Simulation summary

r²SCAN+rVV10 predicts that NaPaNpSe4 (sodium protactinium neptunium selenide) [#74] has a fully spin-polarised energy range at the top of the valence band of 1.90 eV and an energy of the other spin channel's band edge above the conduction band minimum of 0.46 eV.